At the r²SCAN+rVV10 level, K2WSe4 in Pnma shows a lowest optical phonon frequency at Γ of 18 1/cm and a top of the phonon spectrum at Γ with the LO–TO correction applied of 331 1/cm.
At the r²SCAN+rVV10 level, LaAgCdAs2 in P3m1 shows a ρ of 7.06 g/cc, a decomposition energy ΔEd (compound minus competing phases) of -12 meV atom⁻¹ and a cohesive energy of 3.80 eV/atom.
At the r²SCAN+rVV10 level, La4As3 in I-43d shows a computed Eg of 0.00 eV. Measurements on it find a band gap of 0 eV (anti-Th3P4 type, a metal, no gap).
At the r²SCAN+rVV10, from the Fermi surface level, Li5Al6H2F2 in R-3m shows a directionally averaged Drude plasma energy of 5.66 eV.
At the HSE06 level, MgMnSeS in Pna21 shows a computed lowest direct bandgap of 3.82 eV.
At the r2SCAN level, NaLi2Sb in Fm-3m shows an electronic contribution to the dielectric constant from r2SCAN of 7.73.
At the HSE06 level, AuSbI4 in C2/m shows a computed Eg of 2.12 eV.
According to r2SCAN, antifluorite K2PdCl6 (temperature: 600, doping: 21) has a conductivity effective mass m*c at 600 K for an electron concentration of 10²¹ cm⁻³ of 0.98 m0, an electron complexity factor at 600 K and n = 10²¹ cm⁻³ of 1.6, a maximum n-type power factor along the best axis at 600 K (τ = 10 fs) of 22.9 μW/(cm K²), a hole conductivity effective mass at p = 10²¹ cm⁻³ and 600 K of 2.09 m0, a Nv*K* at 600 K for a hole density of 10²¹ cm⁻³ of 3.0 and a best-axis power factor S²σ at optimal hole doping at 600 K for a relaxation time of 10 fs of 47.5 μW/(cm K²).
According to r2SCAN, NaWO2N in P4mm has a cell volume per atom of 12.5 Å³/atom.
At the a calculation of effective masses (r²SCAN on HSE06's structure, without spin-orbit coupling) level, O3-NaScO2 in R-3m shows a minimum eigenvalue of the hole effective-mass tensor of 1.28 m0, a hole effective mass in the heaviest direction of 8.55 m0, an energy separation between the highest and second-highest valence bands at the VBM k-point of 0.00 eV, a closest approach in energy of the next band to the lowest conduction band in the vicinity of the CBM of 1.90 eV and a minimum VB1–VB2 splitting over states near the VBM of 0.00 eV.
According to r2SCAN, LuNiIn4 in Cmcm has a formation energy from the elements of -0.32 eV/atom.
According to r2SCAN, SrPdF4 in I4/mcm has an average lattice thermal conductivity κL at 300 K without isotope scattering (Boltzmann transport equation, r2SCAN) of 5.39 W/m·K and a fractional four-phonon contribution to the inverse lifetime of heat-carrying phonons at 300 K from Boltzmann transport theory at the r2SCAN level of 10 %.
According to PBEsol, La5Cu4P4O4Cl2 in I4/mmm has a PBEsol orientation-averaged coefficient of linear thermal expansion α at 300 K in the full quasiharmonic approximation of 16.5 ×10⁻⁶ K⁻¹, a PBEsol percentage of the other modes' thermal expansion cancelled at 300 K by phonons that stiffen on expansion of 0.0 % and a bulk modulus at 0 K times the square of the mean linear thermal expansion coefficient at 300 K (PBEsol) of 19.1 J/(m³ K²).
According to PBEsol, harmonic, CsLa2CuTeSe3 in Cmcm (element: Cu) has a lowest Γ-point optical phonon frequency (PBEsol, negative if imaginary) of 35 1/cm, a highest Γ-point phonon frequency without LO-TO splitting (PBEsol) of 206 1/cm, a minimum phonon wavenumber over wave vectors that double the unit cell (DFT-PBEsol, negative when imaginary) of 20 1/cm, a PBEsol minimum phonon frequency ω_min (negative if imaginary, otherwise set to 0) of 0 1/cm, a highest phonon frequency calculated with PBEsol of 216 1/cm and a centroid of the PBEsol phonon density of states of 108 1/cm.
At the r2SCAN level, AgBe2InTe4 in I-4 shows an incompressibility of 50 GPa, a shear modulus of elasticity of 25 GPa and a Young modulus of 64 GPa.
According to r2SCAN, ScPtGa in Pnma has a ρ of 9.94 g/cc, a decomposition energy ΔEd (compound minus competing phases) of -82 meV atom⁻¹, a cohesive energy of 5.33 eV/atom and a total DOS at the Fermi energy of 0.43 per eV per atom.
According to the Bethe-Salpeter equation (on r²SCAN's bands), HgAlCl4 in P-1 has a BSE-calculated electron–hole binding energy of the lowest-lying spin-singlet exciton of 1.121 eV, a first bright exciton energy above S1 of 0.000 meV, an energy of the first non-dark singlet exciton relative to the lowest singlet of 0.000 meV, a total oscillator strength of the lowest bright exciton of 1.37 per nm³, a polarization-maximized oscillator strength of the lowest bright excitonic transition of 4.1 per nm³ and a ΔEST of 860.4 meV.
At the r2SCAN level, ScGeSi in Cmcm shows a net spin moment of 0.00 μB per atom.
According to r2SCAN, NaAuF4 in I41/a has a computed Eg of 3.02 eV.
At the r²SCAN+rVV10 level, MgBr2 in R-3m shows a cell volume per atom of 26.6 Å³/atom.
According to HSE06, RbIn4Br5 in R-3m has a computed Eg of 1.96 eV.
According to r²SCAN+rVV10, averaged at 300 K, Tl6O2Se in P31m has an average hole effective mass of 0.42 m0.
According to an independent-particle absorption spectrum (r²SCAN+rVV10, shifted to HSE06's gap), Cd2Br5(CN) in Cm has a birefringence Δn at 589 nm of 1.084, a refractive index at 589 nm of 2.10 and a computed absorption onset relative to the band gap of 0.44 eV.
According to r²SCAN+U, ZnFe6O7 in C2 has a formation energy from the elements of -1.45 eV/atom.
At the r2SCAN level, chalcopyrite AgAlSe2 shows a hole effective mass in the heaviest direction of 1.45 m0, a hole density-of-states effective mass of 1.68 m0, an energy separation between the highest and second-highest valence bands at the VBM k-point of 0.27 eV and a minimum VB1–VB2 splitting over states near the VBM of 0.20 eV.
According to r²SCAN+rVV10, Na4Tl15Te20 in I4 has a ρ of 7.45 g/cc, a decomposition energy ΔEd (compound minus competing phases) of 66 meV atom⁻¹, a cohesive energy of 2.64 eV/atom and a total DOS at the Fermi energy of 0.25 per eV per atom.
At the r²SCAN, of the electrons alone, at long wavelengths level, CsPbPS4 in Pnma shows a birefringence δ of 0.325 and a refraction index of 2.229.
At the r²SCAN+rVV10 level, Na2CeO3 in C2/m shows a formation energy from the elements of -2.70 eV/atom.
At the PBEsol level, LiCaLaN2 in P3m1 shows a maximum longitudinal piezoelectric stress coefficient of 2.89 C m⁻², a highest longitudinal piezoelectric charge constant of 89.5 pC/N, a maximum piezoelectric voltage constant g33 of 125.0 mV m/N, a largest shear piezoelectric strain constant of 173.0 pC/N, a hydrostatic piezoelectric coefficient dh of 4.5 pC/N and a maximum electromechanical coupling coefficient k_t² of 16.7 %.
According to r²SCAN+D4, N3S3Cl3 in R3m has a formation energy from the elements of 0.21 eV/atom.
According to r²SCAN, for one domain at 0 K, S2I2 in C2 has a magnitude of d33 along [001] of 0.0 pC/N.
At the r2SCAN level, ZrCuSn in P63mc shows a computed Eg of 0.00 eV.